HSE12s gives the (110) face of Pt₃Ag₇ (No. 25) (film thickness 4.6 Å) a work function Φ of 4.86 eV.